Simulation summary

We ran r2SCAN+D3(BJ) on Al₂GaInSe₆ [P1] (remark: doubtful: it includes the strain energy of another functional's geometry) and found that its mixing energy relative to GaAlSe₃ and InAlSe₃ in the Cc structure is 2.351 meV atom⁻¹.